Computed values

With AK13, we obtain for Zn2HgMg2Te5 [R3m, no. 160] an electron effective mass of 0.20 m_0.
With SCAN, we obtain for TaZrTiSe6 [P3m1, no. 156] an electronic density of states near the Fermi level (within about 0.2 eV) of 0.367 states/eV per atom.
With r²SCAN, we obtain for Ga6Cr6Mn [Immm, no. 71] a unit-cell edge length a of 4.946 Å, a b-axis lattice constant of 8.557 Å, a lattice constant c of 8.571 Å, a theoretical density of 7.189 g/cm3 and an avg. NN distance rNN of 2.518 Å.
Calculations on Al2Rh3Fe [P4/mmm, no. 123] (-2.4% biaxial strain in the (001) plane) with rSCAN yield a net magnetic moment μ of 0.73 μB/atom.
With r²SCAN, we obtain for La2Rh4CuBi3 [P-4m2] an enthalpy of formation of -0.53 eV per atom.
Calculations on TlHgRbCl6 [P312, no. 149] (on the lattice of CsHgTlCl6) with GGA-PBEsol yield an electron effective mass of 0.81 m_0.
Calculations on Ga2AuAgS8 [P-1, no. 2] with r²SCAN yield an electronic density of states near the Fermi level (within about 0.4 eV) of 0.350 states/eV per atom.
With r²SCAN, we obtain for Y3Hg2 [P4/mmm, no. 123] (at 6 GPa) an electronic density of states near the Fermi level (within about 0.2 eV) of 0.937 states/eV per atom.
Calculations on Ta5VCr2 [I4/mmm] (+4.5% biaxial strain in the (110) plane) with r2SCAN+rVV10+SOC yield an electronic density of states near the Fermi level (within about 0.2 eV) of 1.156 states/eV per atom.
Calculations on Ti2Al3Ta2 [R-3m, no. 166] with r2SCAN+SOC yield a mean atomic volume of 16.4 Å^3/atom.
With r2SCAN+SOC, we obtain for cubic perovskite FeBaO3 an electronic density of states near the Fermi level (within about 0.2 eV) of 0.138 states/eV per atom, a highest spin magnetic moment among all atomic sites of 3.453 Bohr magnetons and a maximum absolute m_orb over all atomic sites of 0.015 Bohr magnetons.
With r²SCAN, we obtain for A15 SnTa3 (+1% biaxial strain in the (110) plane) an electronic density of states near the Fermi level (within about 0.2 eV) of 1.019 states/eV per atom, a total energy per atom referenced to zero strain of 1.836 meV atom⁻¹ and an average in-plane normal stress (+ tensile, − compressive) of 1.803 GPa.